Computed values

amorphous Ga-Zn oxide (Ga:Zn = 1:5), Zn atom (bonded to 4 O; 3.90 Å from the defect) at an O vacancy (charge 0; the missing O was bonded to 4 Zn; nearest metals Zn at 1.5 Å, Zn at 1.5 Å, Zn at 1.9 Å, Zn at 2.4 Å and Zn at 3.4 Å) | r²SCAN (remark: not checked against measurements; a learned potential made the glass; with the core hole its sign may differ) | initial-state Zn 1s core-level binding energy shift relative to the Zn average in the defect-free film: 0.06 eV | Zn 1s BE shift (initial state only, same atom, defective minus pristine): 0.02 eV
amorphous Ga-Zn oxide (Ga:Zn = 1:1), Zn atom (with a share of the trapped electrons; neighbours O at 1.98, 1.98 and 2.28 Å; nearest metal Ga at 2.38 Å; 2.39 Å from the defect) at interstitial H (charge -1; as a hydroxyl; nearest metals Ga at 2.3 Å, Zn at 2.4 Å, Zn at 2.6 Å, Zn at 2.7 Å and Zn at 2.9 Å) | r²SCAN (remark: not checked against measurements; a learned potential made the glass; metals trap two of the electrons; without the cell's charged background, about 0.2 eV higher per unit of positive charge; with the core hole its sign may differ) | initial-state Zn 1s core-level binding energy shift relative to the Zn average in the defect-free film: 0.51 eV | Zn 1s BE shift (initial state only, same atom, defective minus pristine): 0.82 eV
non-crystalline Ga-Zn oxide of metal composition Ga:Zn = 2:1, Zn atom (bonded to 4 O; 3.96 Å from the defect) at an O vacancy (charge +2; the missing O was bonded to 2 Ga and 1 Zn; nearest metals Zn at 2.2 Å, Ga at 2.7 Å, Ga at 3.3 Å, Ga at 3.5 Å and Zn at 3.5 Å) | r²SCAN (remark: not checked against measurements; a learned potential made the glass; without the cell's charged background, about 0.2 eV higher per unit of positive charge; with the core hole its sign may differ) | initial-state Zn 1s core-level binding energy shift relative to the Zn average in the defect-free film: -0.01 eV | Zn 1s BE shift (initial state only, same atom, defective minus pristine): -0.06 eV
amorphous In-Zn oxide (In:Zn = 1:3), Zn atom (bonded to 4 O; to 5 O without the defect; 2.75 Å from the defect) at an O vacancy with one H 4.1 Å away (charge -1; as H on metal; the missing O was bonded to 1 In and 3 Zn; the metals nearest to the vacant site are In at 1.4 Å, Zn at 1.8 Å, Zn at 2.1 Å, Zn at 2.7 Å and Zn at 3.3 Å) | r²SCAN (remark: not checked against measurements; a learned potential made the glass; it may ionize in a larger cell; metals trap two of the electrons, and in HSE06 such forms are almost never as stable as charge +1; without the cell's charged background, about 0.2 eV higher per unit of positive charge; with the core hole its sign may differ) | initial-state Zn 1s core-level binding energy shift relative to the Zn average in the defect-free film: 0.14 eV | Zn 1s BE shift (initial state only, same atom, defective minus pristine): 0.20 eV
amorphous In-Ga-Zn oxide (In:Ga:Zn = 2:3:1), Zn atom (bonded to 4 O; 1.46 Å from the defect) at an O vacancy with one H 3.9 Å away (charge -1; as H on metal; the missing O was bonded to 1 In, 2 Ga and 1 Zn; the metals nearest to the vacant site are Zn at 1.5 Å, Ga at 1.8 Å, Ga at 2.1 Å, Zn at 2.6 Å and In at 3.6 Å) | r²SCAN (remark: not checked against measurements; a learned potential made the glass; metals trap two of the electrons, and in HSE06 such forms are almost never as stable as charge +1; without the cell's charged background, about 0.2 eV higher per unit of positive charge; with the core hole its sign may differ) | initial-state Zn 1s core-level binding energy shift relative to the Zn average in the defect-free film: 0.02 eV | Zn 1s BE shift (initial state only, same atom, defective minus pristine): -0.38 eV
amorphous indium gallium zinc oxide with an atomic ratio of In:Ga:Zn = 2:1:3, Zn atom (bonded to 4 O and 1 H; to 5 O without the defect; 1.76 Å from the defect) at an O vacancy holding one H (charge +1; as H on metal; the missing O was bonded to 1 In, 1 Ga and 2 Zn; nearest metals Zn at 1.8 Å, Zn at 1.9 Å, In at 2.2 Å, Ga at 2.3 Å and Zn at 3.4 Å) | r²SCAN (remark: not checked against measurements; a learned potential made the glass; without the cell's charged background, about 0.2 eV higher per unit of positive charge; with the core hole its sign may differ) | initial-state Zn 1s core-level binding energy shift relative to the Zn average in the defect-free film: 0.47 eV | Zn 1s BE shift (initial state only, same atom, defective minus pristine): 0.75 eV
non-crystalline Ga-Zn oxide of metal composition Ga:Zn = 1:2, Zn atom (bonded to 3 O and 1 H; to 4 O without the defect; 1.68 Å from the defect) at interstitial H (charge -1; as H on metal; nearest metals Zn at 1.6 Å, Zn at 1.7 Å, Ga at 2.5 Å, Zn at 2.9 Å and Zn at 2.9 Å) | r²SCAN (remark: not checked against measurements; a learned potential made the glass; usually not the lowest form at this charge; includes a lasting rearrangement of the glass; without the cell's charged background, about 0.2 eV higher per unit of positive charge; with the core hole its sign may differ) | initial-state Zn 1s core-level binding energy shift relative to the Zn average in the defect-free film: 0.16 eV | Zn 1s BE shift (initial state only, same atom, defective minus pristine): 0.87 eV
low-density amorphous structure of InGaZnO4 at 4.75 grams per cubic centimetre, Zn atom (bonded to 4 O; 3.41 Å from the defect) at an O vacancy holding two H (charge 0; as two H on metals; the missing O was bonded to 1 In and 3 Zn; nearest metals Zn at 1.8 Å, In at 1.9 Å, Zn at 2.0 Å, Zn at 3.2 Å and Zn at 3.2 Å) | r²SCAN (remark: not checked against measurements; a learned potential made the glass; includes a lasting rearrangement of the glass; with the core hole its sign may differ) | initial-state Zn 1s core-level binding energy shift relative to the Zn average in the defect-free film: 0.32 eV | Zn 1s BE shift (initial state only, same atom, defective minus pristine): 0.11 eV
amorphous indium gallium zinc oxide with an atomic ratio of In:Ga:Zn = 1:3:6, Zn atom (bonded to 5 O; 3.21 Å from the defect) at an O vacancy (charge 0; the missing O was bonded to 1 Ga and 3 Zn; nearest metals Zn at 1.5 Å, Ga at 2.2 Å, Zn at 2.4 Å, Zn at 2.6 Å and Ga at 3.1 Å) | r²SCAN (remark: not checked against measurements; a learned potential made the glass; it may ionize in a larger cell; with the core hole its sign may differ) | initial-state Zn 1s core-level binding energy shift relative to the Zn average in the defect-free film: 0.20 eV | Zn 1s BE shift (initial state only, same atom, defective minus pristine): 0.03 eV
non-crystalline In-Zn oxide of metal composition In:Zn = 1:2, Zn atom (bonded to 4 O; 3.05 Å from the defect) at an O vacancy holding one H (charge -1; as H on metal; the missing O was bonded to 2 In and 2 Zn; nearest metals In at 1.9 Å, Zn at 2.1 Å, Zn at 2.1 Å, In at 2.2 Å and Zn at 3.5 Å) | r²SCAN (remark: not checked against measurements; a learned potential made the glass; it may ionize in a larger cell; metals trap two of the electrons, and in HSE06 such forms are almost never as stable as charge +1; without the cell's charged background, about 0.2 eV higher per unit of positive charge; with the core hole its sign may differ) | initial-state Zn 1s core-level binding energy shift relative to the Zn average in the defect-free film: -0.42 eV | Zn 1s BE shift (initial state only, same atom, defective minus pristine): -0.01 eV
amorphous In-Zn oxide (In:Zn = 1:5), Zn atom (bonded to 3 O; to 4 O without the defect; 1.75 Å from the defect) at an O vacancy (charge 0; the missing O was bonded to 1 In and 3 Zn; nearest metals Zn at 1.7 Å, In at 1.8 Å, Zn at 2.1 Å, Zn at 2.2 Å and Zn at 3.2 Å) | r²SCAN (remark: not checked against measurements; a learned potential made the glass; includes a lasting rearrangement of the glass; with the core hole its sign may differ) | initial-state Zn 1s core-level binding energy shift relative to the Zn average in the defect-free film: 1.11 eV | Zn 1s BE shift (initial state only, same atom, defective minus pristine): 0.99 eV
amorphous In-Ga-Zn oxide (In:Ga:Zn = 3:1:2), Zn atom (bonded to 4 O; 3.88 Å from the defect) at an O vacancy with one H 2.8 Å away (charge -1; as H on metal; the missing O was bonded to 1 In, 1 Ga and 2 Zn; the metals nearest to the vacant site are Ga at 1.5 Å, In at 1.8 Å, Zn at 2.7 Å, Zn at 2.9 Å and Zn at 3.0 Å) | r²SCAN (remark: not checked against measurements; a learned potential made the glass; it may ionize in a larger cell; metals trap two of the electrons, and in HSE06 such forms are almost never as stable as charge +1; without the cell's charged background, about 0.2 eV higher per unit of positive charge; with the core hole its sign may differ) | initial-state Zn 1s core-level binding energy shift relative to the Zn average in the defect-free film: -0.12 eV | Zn 1s BE shift (initial state only, same atom, defective minus pristine): -0.20 eV
non-crystalline In-Zn oxide of metal composition In:Zn = 2:1, Zn atom (neighbours O at 1.93, 1.99 and 2.04 Å; H at 1.62 Å; nearest metal Zn at 2.81 Å; 1.62 Å from the defect) at an O vacancy holding one H (charge +1; as H on metal; the missing O was bonded to 2 In and 2 Zn; nearest metals Zn at 1.8 Å, Zn at 2.0 Å, In at 2.1 Å, In at 3.0 Å and In at 3.7 Å) | r²SCAN (remark: not checked against measurements; a learned potential made the glass; includes a lasting rearrangement of the glass; without the cell's charged background, about 0.2 eV higher per unit of positive charge; with the core hole its sign may differ) | initial-state Zn 1s core-level binding energy shift relative to the Zn average in the defect-free film: 0.81 eV | Zn 1s BE shift (initial state only, same atom, defective minus pristine): 0.66 eV
amorphous indium gallium zinc oxide with an atomic ratio of In:Ga:Zn = 2:1:2, Zn atom (bonded to 4 O; 2.67 Å from the defect) at an O vacancy holding two H (charge +2; as one H on metal and a hydroxyl; the missing O was bonded to 2 In and 1 Zn; nearest metals In at 1.8 Å, Zn at 2.5 Å, Zn at 2.7 Å, In at 2.8 Å and Zn at 3.2 Å) | r²SCAN (remark: not checked against measurements; a learned potential made the glass; the structure isn't a minimum in HSE06; includes a lasting rearrangement of the glass; without the cell's charged background, about 0.2 eV higher per unit of positive charge; with the core hole its sign may differ) | initial-state Zn 1s core-level binding energy shift relative to the Zn average in the defect-free film: 0.34 eV | Zn 1s BE shift (initial state only, same atom, defective minus pristine): 0.08 eV
amorphous indium gallium zinc oxide with an atomic ratio of In:Ga:Zn = 5:1:6, Zn atom (bonded to 4 O; 3.77 Å from the defect) at an O vacancy (charge 0; the missing O was bonded to 2 In and 1 Ga; nearest metals In at 1.6 Å, Ga at 1.7 Å, In at 2.4 Å, Zn at 3.3 Å and In at 3.6 Å) | r²SCAN (remark: not checked against measurements; a learned potential made the glass; it may ionize in a larger cell; with the core hole its sign may differ) | initial-state Zn 1s core-level binding energy shift relative to the Zn average in the defect-free film: -0.09 eV | Zn 1s BE shift (initial state only, same atom, defective minus pristine): -0.05 eV